formula	space group	system	functional	remark	result
Cu5Pt4	I4/mmm	-	EAM (force field)	-	bulk modulus 181 GPa
In2MgRh3	P4/mmm	Cd_In, 1 in every 8 substituted	r²SCAN	-	lattice constant a 3.179 Å; lattice constant c 9.445 Å; mean distance from the doped site to its 14 nearest neighbours 2.947 Å; change in volume per atom -0.116 %
Sc2Se3	Fddd	(001) surface, 22.8 Å film	HSE	-	mean distance to the nearest neighbour 2.653 Å; distance between the film's outermost nuclei 21.19 Å; shortest distance between two atoms 2.559 Å
γ-TiAl	P4/mmm	-	HSE12s	-	density of states within about 0.4 eV of the Fermi level 0.579 states/eV per atom
Al2CaRh2	P4/nmm	Va_Rh^0 (5-fold site), supercell size: 30 atoms	SCAN	-	density of states within about 0.4 eV of the Fermi level 0.373 states/eV per atom
(110) CuMo2Ru surface	P4mm	slab thickness = 9.0 Å	optB88-vdW	-	work function 4.64 eV
(010) ClH2O2Yb surface	P2_1/m	slab thickness = 5.3 Å	r²SCAN	-	work function 7.06 eV
lithium triniobate	Cmcm	-	GGA-PBEsol	-	lattice constant a 3.804 Å; lattice constant b 20.64 Å; lattice constant c 8.805 Å
Ti2AlSn	P4/mmm	neutral Al-on-Sn antisite, 32-atom cell, from the pure elements	r²SCAN	-	defect formation energy -0.37 eV
B11 TiAu	P4/nmm	Zr substituting for Au, 12.5% Zr	PBEsol+SOC	-	density of states within about 0.4 eV of the Fermi level 0.810 states/eV per atom
GaAl2B2N5	Imm2	-	LDA	doubtful: it includes the strain energy of another functional's geometry	energy of formation -1.19 eV per atom
Bi2Te3-type indium(III) telluride	-	Cu_In, 1 in every 14 substituted	HISS	-	density of states within about 0.4 eV of the Fermi level 0.303 states/eV per atom
CaF8Sr3	I4/mmm	Bi_Ca, 1 in every 4 substituted	r²SCAN	-	substitution energy 8.15 eV
(001) MoSi2-type Al2Os surface	-	slab thickness = 12.4 Å	r²SCAN	-	mean distance to the nearest neighbour 2.596 Å; distance between the film's outermost nuclei 10.92 Å; shortest distance between two atoms 2.584 Å
In5N2P3	Cm	-	r2SCAN-L	-	computed band gap 0.00 eV
Zr4IrGa	P4/mcc	neutral Ga vacancy, 24-atom cell	r²SCAN	-	mean outward shift of the defect site's first shell of neighbours 0.002 Å; largest shift of a host atom 0.051 Å
InLa2Pt3Si4	P-4m2	Pt_Si^0 (site 2 of 3), supercell size: 30 atoms	GGA-PBEsol	-	density of states within about 0.4 eV of the Fermi level 0.344 states/eV per atom
CrPt12V3	Im-3m	-	GGA-PBEsol	-	volume 14.4 Å³ per atom
InNp2Pd2	P4/mbm	Sn_In, 1 in every 6 substituted	HSE	not the ground state	largest spin moment on one atom 3.647 μB
Al5FeSc	P4/mmm	Ni_Fe, 1 in every 4 substituted	OFR2	-	density of states within about 0.4 eV of the Fermi level 0.387 states/eV per atom
CsRb2S2Se2Ta	Fmm2	-	r²SCAN	-	bulk modulus 16 GPa
AuAgIn4	P4/mmm	(101) surface, 15.1 Å film	OFR2	doubtful: it includes the strain energy of another functional's geometry	surface energy 0.66 J/m²
Al5Cu4Ni	P4/mmm	-	r²SCAN	-	volume 12.6 Å³ per atom
Al5Ga2InN8	P-4m2	Va_N^0 (next to 2 Al, 1 Ga and 1 In), supercell size: 32 atoms	LDA	-	computed widest gap near the Fermi level 2.224 eV; computed gap between filled and empty levels 0.000 eV